Fe-for-Hf substitution at the (010)-plane 180° ferroelectric domain wall in o-phase (Pca2_1) Hf$_{0.5}$Zr$_{0.5}$O$_2$, opposite sign of tetragonal distortion in the two domains, no polar-layer offset, local Pbca structure, cations layered along [001], defect of charge -1 at fractional coordinates (0, 0, 0) of the paraelectric parent, wall area 53 Å² per defect / PBEsol on r²SCAN+rVV10 geometries (remark: not checked against measurements; uncorrected for its images' field, which can attract the wall) / defect–domain-wall binding energy (positive = attractive) 0.003 eV / abs(ΔE) between the two domains 0.000 eV
manganese–oxygen vacancy pair (Mn on the Ti site) located at the 180° (100) domain boundary in tetragonal BaTiO$_3$, with the a and b lattice parameters set to those of SrTiO$_3$, net charge 0, defect at (0.5, 0.5, 0.5) and (0.5, 0.5, 0) in non-polar parent-cell coordinates, 65 Å² wall area per defect / PBEsol on r²SCAN+rVV10 geometries (remark: not checked against measurements; one structure has almost no gap; the spin state differs between the structures; the defect partly reverses its neighbours) / defect–domain-wall binding energy (positive = attractive) 0.047 eV / abs(ΔE) between the two domains 0.003 eV